crystal	space group	functional	remark	result
IrCu	P4/mmm	DFT-r2SCAN	-	elastic Debye temperature 312.4 K
Cs2RbBiCl6	Fm-3m	r2SCAN+rVV10	-	theoretical band gap 4.42 eV
TiCuAl	I4mm	DFT-r2SCAN	without LO-TO splitting	highest zone-center phonon frequency 310 cm-1
AlB2-type NbB2	P6/mmm	WC	doubtful	density of states within about 0.4 eV of the Fermi level 0.321 states/eV per atom